Crystal, Case, Functional, Remark, Gibbs free energy barrier at 25 °C (largest rise from the reactants or any preceding minimum) [kJ mol⁻¹]
the aqueous cleavage of the Si-O bond of Si(OSiH3)F2-OSiH3 (a cluster model of SiO2) by HF2⁻, "1 further explicit water, etchant at 1 mol/L, an alternative to the lowest path found, associative path", ωB97M-V/SMD//B3LYP-D4, this method missed its lab check; with so few waters the barrier may be far off, 39.2